Simulation summary

At the r²SCAN+rVV10 level, the band of the antisymmetric Ge-H stretch of GeH3 bonded to Si (one mode per cell) at the reacting site after the step Ge2H6(g) → GeH3* + GeH3* (at two bonded surface atoms (bare Si and bare Ge)) on (110)-oriented silicon with hydrogen surface termination outside the reaction site (cell area 1.3 nm²) (remark: the product may have lower forms) shows an average interatomic distance in the bonds that stretch of 1.533 Å and a Cartesian force constant of the bonded pair projected onto the bond axis of 15.4 eV/Å². According to hybrid DFT (HSE06), Al on Hf's site next to Al on Zr's site in HfZrO4 (space group Pc) (polar orthorhombic phase, Hf and Zr in alternate (001) planes, charge -1, spin 1/2, about C1 symmetry, nucleus: O with 1 Al at 1.99 Å, 1 Zr at 2.40 Å and 1 Hf at 2.42 Å, with the most spin) (remark: this charge is never the stable one) has a PAW-sphere p spin population of the atom of 0.675 electrons.